Calculated properties

formula  symmetry  system  theory  remark  CBM effective mass [m_e]
ordered Ta₀.₅Nb₀.₅VO₅  P4  +2.25% shear, axes [100] and [001]  GGA-PBEsol  doubtful  0.94
Y₂ScAlO₆  P4/mmm  -  GGA-PBEsol  -  0.48
CdPtH₆  R-3  -  LDA  -  0.36
BaPbZr₂O₆  P4/mmm  biaxially strained by -1% in the (001) plane  LDA  -  0.87